Calculated properties

compound & case & method & remark & result \\
\hline
amorphous In-Ga oxide (In:Ga = 2:1) & O atom (neighbours In at 2.06 Å (which has 5 O), In at 2.11 Å (5 O), In at 2.15 Å (5 O)), defect-free, quenched sample 6, 1 eV broadening, energy scale calibrated to ZnO's measured peak & r²SCAN with half a core hole & not checked against measurements; a learned potential made the glass & absolute height of the 1st of 2 peaks in the oxygen K-edge absorption spectrum 1.19 Mb; σ$_{abs}$ at O K-edge peak 2 of 2 0.70 Mb \\
low-density a-InGaZnO$_4$ model with ρ = 5.53 g·cm⁻³ & mean spectrum of 8 random O atoms, melt-quench model no. 6, without defects, 1 eV smearing, energy calibration from the experimental ZnO peak position & r²SCAN with a full core hole & not checked against measurements; a learned potential made the glass & height of the only peak in the O K-edge absorption cross-section 1.00 Mb \\
amorphous In-Zn-O with In:Zn = 2:1 & O atom (neighbours Zn at 1.96 Å (which has 4 O), Zn at 2.00 Å (5 O), In at 2.14 Å (4 O), In at 2.42 Å (6 O)), melt-quench model no. 7, without defects, 1 eV smearing, energy calibration from the experimental ZnO peak position & r²SCAN with a full core hole & not checked against measurements; a learned potential made the glass & absolute height of the 1st of 2 peaks in the oxygen K-edge absorption spectrum 0.95 Mb; σ$_{abs}$ at O K-edge peak 2 of 2 0.60 Mb \\
Ga$_2$O$_3$ in the amorphous phase & O atom (neighbours Ga at 1.77 Å (which has 4 O), Ga at 1.78 Å (4 O); 1.89 Å from the defect) at an O vacancy (charge +2; the missing O was bonded to 3 Ga; nearest metals Ga at 2.4 Å, Ga at 2.7 Å, Ga at 2.8 Å, Ga at 3.0 Å and Ga at 3.0 Å), spectrum broadened by 1 eV, photon energies calibrated using the experimental ZnO peak & r²SCAN with a full core hole & not checked against measurements; a learned potential made the glass & absolute height of the 1st of 4 peaks in the oxygen K-edge absorption spectrum 1.08 Mb; σ$_{abs}$ at O K-edge peak 2 of 4 0.74 Mb; O K-edge XAS peak height (absolute cross section, 3rd of 4 peaks) 0.58 Mb; σ$_{peak}$ (O K-edge, peak 4 of 4) 0.43 Mb \\
a-InGaZnO (In:Ga:Zn = 1:3:2) & O atom (neighbours Ga at 1.83 Å (which has 4 O), Ga at 1.86 Å (4 O), Zn at 1.99 Å (4 O)), melt-quench model no. 8, without defects, 1 eV smearing, energy calibration from the experimental ZnO peak position & LAK with a full core hole on r²SCAN geometries & not checked against measurements; a learned potential made the glass & absolute height of the 1st of 3 peaks in the oxygen K-edge absorption spectrum 1.12 Mb; σ$_{abs}$ at O K-edge peak 2 of 3 0.89 Mb; O K-edge XAS peak height (absolute cross section, 3rd of 3 peaks) 0.47 Mb \\
amorphous In-Ga-Zn oxide (In:Ga:Zn = 4:1:1) & O atom (neighbours Zn at 1.98 Å (which has 4 O), In at 2.05 Å (6 O), In at 2.13 Å (5 O)), defect-free, quenched sample 5, 1 eV broadening, energy scale calibrated to ZnO's measured peak & LAK with a full core hole on r²SCAN geometries & not checked against measurements; a learned potential made the glass & absolute height of the 1st of 3 peaks in the oxygen K-edge absorption spectrum 0.85 Mb; σ$_{abs}$ at O K-edge peak 2 of 3 0.77 Mb; O K-edge XAS peak height (absolute cross section, 3rd of 3 peaks) 0.44 Mb \\
amorphous In-Zn-O with In:Zn = 1:2 & O atom (neighbours Zn at 1.99 Å (which has 4 O), In at 2.09 Å (5 O), In at 2.18 Å (6 O)), melt-quench model no. 1, without defects, 1 eV smearing, energy calibration from the experimental ZnO peak position & r²SCAN with a full core hole & not checked against measurements; a learned potential made the glass & absolute height of the 1st of 2 peaks in the oxygen K-edge absorption spectrum 0.93 Mb; σ$_{abs}$ at O K-edge peak 2 of 2 0.80 Mb \\
amorphous In-Ga-O with In:Ga = 1:2 & O atom (neighbours Ga at 1.95 Å (which has 5 O), In at 2.14 Å (5 O), In at 2.23 Å (6 O)), melt-quench model no. 5, without defects, 1 eV smearing, energy calibration from the experimental ZnO peak position & r²SCAN with a full core hole & not checked against measurements; a learned potential made the glass & absolute height of the 1st of 3 peaks in the oxygen K-edge absorption spectrum 0.82 Mb; σ$_{abs}$ at O K-edge peak 2 of 3 0.86 Mb; O K-edge XAS peak height (absolute cross section, 3rd of 3 peaks) 0.34 Mb \\
a-InGaZnO (In:Ga:Zn = 3:2:1) & O atom (neighbours Zn at 1.92 Å (which has 5 O), In at 2.14 Å (5 O), In at 2.28 Å (6 O), In at 2.44 Å (5 O)), melt-quench model no. 4, without defects, 1 eV smearing, energy calibration from the experimental ZnO peak position & r²SCAN with a full core hole & not checked against measurements; a learned potential made the glass & absolute height of the 1st of 4 peaks in the oxygen K-edge absorption spectrum 1.07 Mb; σ$_{abs}$ at O K-edge peak 2 of 4 0.91 Mb; O K-edge XAS peak height (absolute cross section, 3rd of 4 peaks) 0.51 Mb; σ$_{peak}$ (O K-edge, peak 4 of 4) 0.37 Mb \\
a-InGaZnO (In:Ga:Zn = 4:2:3) & O atom (neighbours Zn at 2.01 Å (which has 5 O), In at 2.11 Å (5 O), In at 2.12 Å (5 O), Ga at 2.15 Å (5 O); 2.77 Å from the defect) at an O vacancy (charge +2; the missing O was bonded to 2 In and 1 Ga; nearest metals In at 2.3 Å, In at 2.3 Å, Ga at 2.4 Å, Zn at 2.6 Å and Zn at 3.4 Å), spectrum broadened by 1 eV, photon energies calibrated using the experimental ZnO peak & r²SCAN with half a core hole & not checked against measurements; a learned potential made the glass & absolute height of the 1st of 3 peaks in the oxygen K-edge absorption spectrum 0.95 Mb; σ$_{abs}$ at O K-edge peak 2 of 3 1.16 Mb; O K-edge XAS peak height (absolute cross section, 3rd of 3 peaks) 0.58 Mb \\
amorphous Ga-Zn-O with Ga:Zn = 1:1 & O atom (neighbours Ga at 1.86 Å (which has 4 O), Ga at 1.94 Å (3 O), Zn at 1.94 Å (4 O); 3.08 Å from the defect) at an O vacancy (charge 0; the missing O was bonded to 1 Ga and 2 Zn; nearest metals Ga at 1.4 Å, Zn at 1.6 Å, Zn at 2.2 Å, Ga at 3.1 Å and Ga at 3.5 Å), spectrum broadened by 1 eV, photon energies calibrated using the experimental ZnO peak & r²SCAN with half a core hole & not checked against measurements; a learned potential made the glass & absolute height of the 1st of 2 peaks in the oxygen K-edge absorption spectrum 0.99 Mb; σ$_{abs}$ at O K-edge peak 2 of 2 1.06 Mb \\
amorphous Ga-Zn-O with Ga:Zn = 1:5 & O atom (neighbours Zn at 1.91 Å (which has 4 O), Zn at 1.92 Å (4 O), Zn at 1.99 Å (5 O), Zn at 2.05 Å (4 O)), melt-quench model no. 6, without defects, 1 eV smearing, energy calibration from the experimental ZnO peak position & r²SCAN with half a core hole & not checked against measurements; a learned potential made the glass & absolute height of the 1st of 3 peaks in the oxygen K-edge absorption spectrum 0.99 Mb; σ$_{abs}$ at O K-edge peak 2 of 3 0.80 Mb; O K-edge XAS peak height (absolute cross section, 3rd of 3 peaks) 0.58 Mb \\
a-InGaZnO (In:Ga:Zn = 2:1:2) & mean spectrum of 8 random O atoms, melt-quench model no. 7, without defects, 1 eV smearing, energy calibration from the experimental ZnO peak position & LAK with a full core hole on r²SCAN geometries & not checked against measurements; a learned potential made the glass & absolute height of the 1st of 2 peaks in the oxygen K-edge absorption spectrum 0.90 Mb; σ$_{abs}$ at O K-edge peak 2 of 2 0.80 Mb \\
amorphous In-Zn oxide (In:Zn = 5:1) & O atom (neighbours In at 2.11 Å (which has 6 O), In at 2.11 Å (5 O), In at 2.22 Å (5 O), In at 2.46 Å (6 O)), defect-free, quenched sample 4, 1 eV broadening, energy scale calibrated to ZnO's measured peak & r²SCAN with a full core hole & not checked against measurements; a learned potential made the glass & absolute height of the 1st of 3 peaks in the oxygen K-edge absorption spectrum 1.10 Mb; σ$_{abs}$ at O K-edge peak 2 of 3 0.76 Mb; O K-edge XAS peak height (absolute cross section, 3rd of 3 peaks) 0.32 Mb \\
a-InGaZnO (In:Ga:Zn = 10:1:1) & O atom (neighbours Ga at 1.84 Å (which has 4 O), Zn at 2.07 Å (5 O), In at 2.14 Å (5 O)), melt-quench model no. 5, without defects, 1 eV smearing, energy calibration from the experimental ZnO peak position & LAK with a full core hole on r²SCAN geometries & not checked against measurements; a learned potential made the glass & absolute height of the 1st of 3 peaks in the oxygen K-edge absorption spectrum 1.14 Mb; σ$_{abs}$ at O K-edge peak 2 of 3 0.86 Mb; O K-edge XAS peak height (absolute cross section, 3rd of 3 peaks) 0.44 Mb \\
a-InGaZnO (In:Ga:Zn = 1:4:1) & O atom (neighbours Ga at 1.88 Å (which has 4 O), Ga at 1.95 Å (5 O), Ga at 1.95 Å (4 O); 3.85 Å from the defect) at an O vacancy (charge 0; the missing O was bonded to 2 Ga and 1 Zn; nearest metals Ga at 1.5 Å, Ga at 1.6 Å, Zn at 2.7 Å, Ga at 3.0 Å and Ga at 3.5 Å), spectrum broadened by 1 eV, photon energies calibrated using the experimental ZnO peak & r²SCAN with a full core hole & not checked against measurements; a learned potential made the glass & absolute height of the 1st of 2 peaks in the oxygen K-edge absorption spectrum 1.47 Mb; σ$_{abs}$ at O K-edge peak 2 of 2 0.37 Mb \\
a-InGaZnO (In:Ga:Zn = 5:1:6) & O atom (neighbours Zn at 2.19 Å (which has 6 O), In at 2.19 Å (6 O), In at 2.22 Å (6 O), In at 2.27 Å (6 O)), melt-quench model no. 7, without defects, 1 eV smearing, energy calibration from the experimental ZnO peak position & LAK with a full core hole on r²SCAN geometries & not checked against measurements; a learned potential made the glass & absolute height of the 1st of 2 peaks in the oxygen K-edge absorption spectrum 1.00 Mb; σ$_{abs}$ at O K-edge peak 2 of 2 0.79 Mb \\
amorphous In-Zn-O with In:Zn = 1:5 & O atom (neighbours Zn at 1.88 Å (which has 4 O), Zn at 1.94 Å (4 O), Zn at 2.02 Å (4 O), In at 2.15 Å (6 O)), melt-quench model no. 4, without defects, 1 eV smearing, energy calibration from the experimental ZnO peak position & LAK with a full core hole on r²SCAN geometries & not checked against measurements; a learned potential made the glass & absolute height of the 1st of 2 peaks in the oxygen K-edge absorption spectrum 0.87 Mb; σ$_{abs}$ at O K-edge peak 2 of 2 1.15 Mb \\
a-InGaZnO (In:Ga:Zn = 2:1:1) & O atom (neighbours Zn at 1.99 Å (which has 4 O), Zn at 2.04 Å (4 O), In at 2.11 Å (4 O), In at 2.23 Å (6 O)), melt-quench model no. 8, without defects, 1 eV smearing, energy calibration from the experimental ZnO peak position & r²SCAN with half a core hole & not checked against measurements; a learned potential made the glass & height of the only peak in the O K-edge absorption cross-section 1.51 Mb \\